Calculated properties

* N₂NaV in Fd3̄m: SG4 ν_H 0.422, isotropic aggregate V_P 7.320 km/s, S-wave velocity of the polycrystalline material 2.683 km/s, Debye temperature from elastic constants 352.4 K
* PtAg3 in Pm-3m: vdW-DF-cx ν_H 0.372, isotropic aggregate V_P 3.874 km/s, S-wave velocity of the polycrystalline material 1.746 km/s, Debye temperature from elastic constants 230.6 K
* NNa₉Te₃ in Pm3̄m: PBEsol ν_H 0.255, isotropic aggregate V_P 3.804 km/s, S-wave velocity of the polycrystalline material 2.182 km/s, Debye temperature from elastic constants 245.5 K
* Ir3CuN in Pm-3m: r2SCAN ν_H 0.365, isotropic aggregate V_P 4.831 km/s, S-wave velocity of the polycrystalline material 2.228 km/s, Debye temperature from elastic constants 318.1 K
* MgSr in Pm-3m: BLYP (remark: doubtful) ν_H 0.232
* SeZn: WC ν_H 0.312, isotropic aggregate V_P 4.412 km/s, S-wave velocity of the polycrystalline material 2.305 km/s, Debye temperature from elastic constants 272.8 K; vs measured: Poisson's ratio = 0.28 (polycrystal, CVD), longitudinal speed of sound = 4.27 km/s (298 K), transverse speed of sound = 2.46 km/s, Debye temperature = 278 K (sphalerite, 0 K)
* CaF₆Mn in R3̄: PBEsol (remark: doubtful: two programs disagree under PBEsol) ν_H 0.045
* CaO: optPBE-vdW ν_H 0.214, isotropic aggregate V_P 7.986 km/s, S-wave velocity of the polycrystalline material 4.819 km/s, Debye temperature from elastic constants 655.8 K; vs measured: Poisson's ratio = 0.212 (rock salt, 298 K, Hill average of single-crystal constants, ultrasonic pulse), longitudinal speed of sound = 7.933 km/s (rock salt, 273 K, Hill average of single-crystal constants, ultrasonic pulse), transverse speed of sound = 4.88 km/s (rock salt, polycrystal), Debye temperature = 673 K (rock salt, single crystal, 298 K, from elastic constants, Hill average from single-crystal constants)